* Si-Si bond cleavage in SiH2(OH)-SiH2SiH3 (a cluster model of silicon) by HF2⁻ in aqueous solution, microsolvated by 3 extra waters, 1 mol/L etchant, associative route: ωB97M-V/SMD//B3LYP-D4 (remark: this method missed its lab check) gas-phase electronic contribution to ΔG‡ at 25 °C -98.1 kJ mol⁻¹, continuum solvation correction ΔΔG_solv to the free-energy barrier at 25 °C 89.9 kJ mol⁻¹, ZPE contribution to ΔG‡ at 25 °C 8.7 kJ mol⁻¹, ΔH_therm contribution to ΔG‡(25 °C) -0.3 kJ mol⁻¹, activation entropy term −TΔS‡ at 25 °C 53.0 kJ mol⁻¹